Q: What does LAK on r²SCAN geometries give for an H atom (no metal; nearest O at 2.31 and 2.46 Å) with the most spin in its sphere at an O vacancy with two H 3.8 and 4.0 Å away (charge +1; as unbonded H and H on metal; the missing O was bonded to 3 Ga; the metals nearest to the vacant site are Ga at 1.7 Å, Ga at 2.1 Å, Ga at 2.5 Å, Ga at 3.0 Å and Ga at 3.4 Å) in non-crystalline Ga-Zn oxide of metal composition Ga:Zn = 5:1 (remark: a learned potential made the glass; this form is never the stable one in HSE06)?
A: The s-like net spin within the atom's PAW radius is 0.338 electrons.

Task: estimate the r²SCAN result for an H atom (neighbours Zn at 1.74 Å (which has 3 O), Zn at 1.80 Å (3 O), Ga at 2.15 Å (3 O); nearest O at 2.55 and 2.60 Å) at an O vacancy holding one H (charge 0; as H on metal; the missing O was bonded to 1 Ga and 2 Zn; nearest metals Ga at 1.6 Å, Zn at 1.9 Å, Zn at 1.9 Å, Zn at 2.9 Å and Ga at 3.2 Å) in non-crystalline Ga-Zn oxide of metal composition Ga:Zn = 1:5 (remark: a learned potential made the glass; it may ionize in a larger cell; this form is never the stable one in HSE06).
Answer: s-like net spin within the atom's PAW radius 0.054 electrons

Task: estimate the HSE06 on r²SCAN geometries result for a Zn atom (neighbours O at 1.93, 1.96 and 2.01 Å; H at 1.75 Å; nearest metal Ga at 2.94 Å; 1.75 Å from the defect) at an O vacancy holding one H (charge 0; as H on metal; the missing O was bonded to 1 Ga and 2 Zn; nearest metals Ga at 1.9 Å, Zn at 2.0 Å, Zn at 2.3 Å, In at 2.8 Å and Zn at 3.5 Å) in amorphous In-Ga-Zn oxide (In:Ga:Zn = 1:1:4) (remark: a learned potential made the glass; it may ionize in a larger cell; this form is never the stable one in HSE06).
Answer: s-like net spin within the atom's PAW radius 0.002 electrons, p-electron spin moment of the atom within its PAW sphere 0.002 electrons and local d spin magnetization in the PAW sphere 0.002 electrons

Task: estimate the LAK on r²SCAN geometries result for an In atom (neighbours O at 2.13, 2.20, 2.23 and 2.27 Å; H at 1.79 Å; nearest metal Ga at 2.97 Å; 1.79 Å from the defect) at an O vacancy with one H 2.7 Å away (charge 0; as H on metal; the missing O was bonded to 1 In, 1 Ga and 2 Zn; the metals nearest to the vacant site are Ga at 1.7 Å, In at 2.0 Å, Zn at 2.8 Å, Zn at 3.0 Å and Zn at 3.0 Å) in amorphous InGaZnO_x (In/Ga/Zn molar ratio 3/1/2) (remark: a learned potential made the glass; it may ionize in a larger cell; this form is never the stable one in HSE06).
Answer: s-like net spin within the atom's PAW radius 0.014 electrons, p-electron spin moment of the atom within its PAW sphere 0.057 electrons and local d spin magnetization in the PAW sphere 0.015 electrons